Calculated properties

Within SevenNet-0 (machine-learned potential), Ba2TiRuO6 in P4/mmm, No. 123 is found to have a bulk modulus B of 149 GPa. HfTe2 in Pa-3 was studied in optB88-vdW, where its bulk modulus B equals 70 GPa.